DFT results

formula & space group & system & functional & remark & result \\
\hline
alpha-quartz SiO2 & P3221 & nearest-neighbor B_Si–H_i pair, net spin 1 μB at charge +1 and 0 μB at charge 0 & DD-r2SCAN & such values missed their lab check & structural relaxation energy of the q = +1 state from the atomic positions of the q = 0 state 1.68 eV; structural relaxation energy of the q = 0 state from the atomic positions of the q = +1 state 2.36 eV \\
tetragonal PbTiO3 & P4mm & interstitial Zn & DD-RSH-CAM & a lower state may be missing; this method missed its lab check & (2+/+) CTL above the VBM 2.70 eV; (2+/+) CTL below the CBM 1.18 eV \\
clean tungsten (110) surface & - & reaction [C8H18O3P]H* + HfCp(NMe2)3 → [C8H18O3P]Hf(C5H5)(NMe2)2* + HNMe2 (HfCp(NMe2)3 = (cyclopentadienyl)tris(dimethylamido)hafnium) at a full inhibitor layer of octylphosphonic acid (bound by OctPO3H2 → PC8H18O3* + ½ H2; 5.4 per nm²), 1.48 nm² cell, gas at 10 Pa & transition-state theory on rev-vdW-DF2//r2SCAN+rVV10 & not checked against measurements; from a constrained structure, not a true saddle; the final products' energy is unknown; with estimated vibrations & log10(r_net / s⁻¹) per site at 150 °C, competing reactions neglected -120.2; log10(r_net / s⁻¹) per site at 250 °C, competing reactions neglected -98.6; log10(r_net / s⁻¹) per site at 350 °C, competing reactions neglected -83.9 \\
BH3* dissociation to BH2* + H* on F/Ir(111) with 7.8 F atoms/nm² & - & 1.03 nm² cell & RPBE//rev-vdW-DF2 & no saddle was found on the path; the clean surface's value is doubtful & difference in the proposed energy profile's maximum, precovered minus clean surface, with the gas phase as energy zero 0.24 eV \\
YF3 surface with (010) orientation & - & reaction YH* + 2 F* → Y vacancy + YHF2(g) at a top Y atom (originally bonded to 8 F), 1.66 nm² cell & HSE06-D3(BJ)//r2SCAN+rVV10 & not checked against measurements & desorption energy (E_des) of the etch product 5.95 eV \\
fluorinated monoclinic HfO2(-111), with 18.3 F per nm² & - & ligand transfer F* + HCl → Cl* + HF, which hands Cl to a top Hf atom (originally bonded to 5 F and 3 O), 1.31 nm² cell & ωB97M-V//r2SCAN+rVV10 & not checked against measurements; the ligand ends on another atom; the starting site has a lower form; the surface is metastable, as it has a lower form & ΔEr from isolated reactants to desorbed products 0.41 eV \\
o-Hf0.5Zr0.5O2(100)/a-SiO2 heterostructure & - & O vacancy (charge -2; 5.7 Å into the orthorhombic Hf0.5Zr0.5O2 from the interface; nearest its centre are Zr at 1.7 Å, Hf at 1.9 Å and Hf at 2.1 Å) in a stack & PBEsol on HSE06 geometries & atoms' shifts narrowly missed their lab check; one small model of the interface; the alloy is an ordered stand-in & change in initial-state Zr 3d binding energy caused by the defect at one atom 1.7 Å from its centre -1.08 eV; change in initial-state Hf 4f binding energy caused by the defect at one atom 1.9 Å from its centre -0.40 eV; change in initial-state Hf 4f binding energy caused by the defect at one atom 2.1 Å from its centre -0.57 eV; defect-induced initial-state O 1s binding-energy shift for one atom 2.4 Å from the defect center (lower-valued of 2 site types at that distance) -0.12 eV; initial-state O 1s core-level shift (CLS) in binding energy due to the defect for a single atom at 2.4 Å from its centre (higher in value of 2 inequivalent sites there) 0.32 eV; change in initial-state O 1s binding energy caused by the defect at one atom 2.7 Å from its centre -0.10 eV \\
Ge–O bond cleavage in GeH2(SiH3)-OH (a cluster model of SiGe) by HF together with H3O⁺ in aqueous solution & - & 3 further explicit waters, etchant at 1 mol/L, its parts already together, associative path & PBE0-D3(BJ)/SMD//B3LYP-D4 & this method missed its lab check; rough, as its top isn't a saddle & activation free energy at 25 °C (largest rise from the reactants or any earlier minimum) 30.0 kJ mol⁻¹; log₁₀(k_TST/s⁻¹) per bond (25 °C, [preassociated etchant] = 1 M) 7.5 \\
diamond-cubic Ge & Fd-3m & Rh_Ge, net spin 0 μB at charge +1 and 1 μB at charge 0 & DD-r2SCAN & such values missed their lab check & structural relaxation energy of the q = +1 state from the atomic positions of the q = 0 state 0.11 eV; Huang–Rhys factor in charge state +1, starting from the geometry of charge state 0 10; effective phonon frequency ħΩ for charge state +1 in the +1/0 configuration coordinate diagram 11 meV; structural relaxation energy of the q = 0 state from the atomic positions of the q = +1 state 0.02 eV; Huang–Rhys factor in charge state 0, starting from the geometry of charge state +1 2.1; effective phonon frequency ħΩ for charge state 0 in the +1/0 configuration coordinate diagram 11 meV \\
adsorbate-free GaAs(001)-β2(2×4) & - & reaction H2S(g) → SH* + H* (dissociative adsorption; SH goes to the Ga atom and H to the As atom) at a threefold atom at the trench's edge and the dimer atom that it bears (bare Ga and bare As), 2.55 nm² cell & r2SCAN+rVV10 & this method missed its lab check on barriers & transition-state energy relative to the adsorbed state 0.73 eV; transition-state energy relative to the separated reactants -0.06 eV; activation energy for the back reaction 1.02 eV \\
the gas-phase silylation ZnCl2 + SiH2Cl2 → Zn(SiHCl2)Cl + HCl & - & - & PW6B95-D3(BJ)//ωB97X-D3(BJ) & not checked against measurements & activation enthalpy ΔH‡ at 298 K for the singlet pathway from isolated reactants 162.9 kJ mol⁻¹ \\
2H-WSe2 & P63/mmc & interstitial Cu & DD-RSH-CAM & this charge state isn't settled & dNN(Cu–Se) at q = -1 2.52 Å \\
B- and P-doped silica glass with B:P:Si = 3:2:14 (simulated as Si28B6P4O75) & - & reaction B-O + NH3 → B-NH2 + H-O of one molecule with one B-O bond, at one 1.35 Å bond picked as typical, with the attacked B bonded to 3 O, and the leaving O to 1 B and 1 Si at an angle of 149° to the bond & r2SCAN+rVV10 & barely checked against measurements; the glass is a bond-switching model; other bonds change too; probably about 0.2 eV too low, to judge by coupled cluster on molecules; includes the molecule's move from another atom, where it may react more easily & activation energy Ea from the lowest-energy pre-reaction state at the bond 1.76 eV \\
amorphous InGaZnO_x (In/Ga/Zn molar ratio 1/1/2) & - & O atom (bonded to 1 Ga and 2 Zn; 3.35 Å from the defect) at interstitial H (charge -1; as H on metal; nearest metals Zn at 1.5 Å, In at 2.0 Å, In at 3.3 Å, Zn at 3.6 Å and In at 3.7 Å) & HSE06 on r2SCAN geometries & such values missed their lab check; a learned potential made the glass; usually not the lowest form at this charge; includes a lasting rearrangement of the glass & ¹⁷O quadrupolar coupling constant C_Q 6.68 MHz \\
AlCl3(a) → AlCl2(a) + Cl(a) on the Mo(321) facet & - & - & harmonic transition-state theory on rev-vdW-DF2 & this method missed its lab check on barriers; it probably has a faster way to split & log₁₀ of the forward rate constant kf (s⁻¹) at 200 °C 11.2; log₁₀ of the forward rate constant kf (s⁻¹) at 300 °C 11.5; log₁₀ of the forward rate constant kf (s⁻¹) at 400 °C 11.6; log10 of the reverse rate constant in s⁻¹ at 300 °C, per site at unit coverages 4.9; base-10 logarithm of the reactive sticking coefficient at 300 °C 0.0 \\
gaseous RuOBr3 & - & name: tribromooxoruthenium & ωB97M-V without VV10//ωB97X-D3(BJ) & - & permanent electric dipole moment 0.73 D \\